DFT results

Task: estimate the DFT (r2SCAN) result for tetragonal Li2Mg2PdPtSn2 [P-4m2].
Answer: formation energy from the elements -0.6 eV per atom